| Crystal | Space group | System | measured | Functional | Remark | Result |
|---|---|---|---|---|---|---|
| BaNiGe | Cmce | (001) surface, 15.4 Å film | - | r²SCAN+rVV10 | - | vacuum work function 3.95 eV |
| Ge3Si7C2 | P3m1 | In substituting for Ge (next to 1 Ge and 3 Si), 1 in 12 | - | r²SCAN | - | electronic density of states near the Fermi level (within about 0.4 eV) 0.108 states/eV per atom |
| MoRu4Al3 | I4/mmm | (100) surface, 4.2 Å film | - | r²SCAN | - | surface energy 2.60 J m⁻² |
| Rb2TiF5 | P4/mmm | Br substituting for F (2-fold site), 1 in 20 | - | r²SCAN | doubtful: the cells may differ in a second way, such as a distortion that only some of them made, so their differences needn't come from the stated change | electronic density of states near the Fermi level (within about 0.4 eV) 0.075 states/eV per atom |
| Mn3SiGe | R-3m, no. 166 | - | - | PBEsol | - | magnetic moment 0.59 Bohr magnetons per atom |
| HfV2WN2 | P4mm, no. 99 | P-for-N substitution (next to 4 Hf, 1 V and 1 W), doped with 12.5% phosphorus | - | PBEsol | - | electronic density of states near the Fermi level (within about 0.4 eV) 0.575 states/eV per atom |
| Ba2CoReO6 | Fm-3m, no. 225 | neutral Co-on-Re antisite defect, cell size N_atoms = 40 | - | r²SCAN | not the ground state | net magnetic moment of the simulation cell (spin only) 16 Bohr magnetons; largest atomic spin magnetic moment 2.816 Bohr magnetons |
| CoAu2Zn5 | I4/mmm | (100) surface, 9.8 Å film | - | PBEsol | - | vacuum work function 4.67 eV |
| ZnO | Pm-3n | N substituting for O, 1 in 12 | undoped ZnO (phase not stated): band gap = 3.35 eV (bulk, listed as optical band gap) | HSE06 | doubtful | computed maximum bandgap in the neighbourhood of the Fermi energy 1.526 eV |
| Au5AgSb | P4/mmm, no. 123 | - | - | HSE06 | - | electronic density of states near the Fermi level (within about 0.4 eV) 0.302 states/eV per atom |
| Mn2CoAl | P4mm | (110) surface, 4.0 Å film | - | PBEsol+SOC | doubtful: it includes the strain energy of another functional's geometry | surface energy 2.06 J m⁻² |
| γ-SrRh2As2 | - | (101) facet, film thickness 11.4 Å | - | HSE06 | - | computed electronic band gap 0.00 eV |
| ScMnGe | P4/nmm, no. 129 | (001) facet, film thickness 13.4 Å | - | PBEsol+DMFT | - | long-time d-shell moment in the paramagnet (maximum over sites) 2.268 Bohr magnetons; instantaneous d-shell moment (maximum over sites) 2.807 Bohr magnetons |
| KZrF5 | Immm | (100) surface, 10.4 Å film | - | HSE06 | - | nearest-neighbor distance averaged over all atoms 2.067 Å; vertical distance between the film's topmost and bottommost nuclei 10.18 Å; min. internuclear distance 1.925 Å |
| In3P2As | P6_3mc, no. 186 | neutral P-on-As antisite defect, relative to the pure elements, supercell of 36 atoms | - | PBEsol | - | defect formation energy -0.06 eV |
| NbPt2 | I4/mmm, no. 139 | (110) facet, film thickness 9.6 Å | - | HISS | - | vacuum work function 4.95 eV |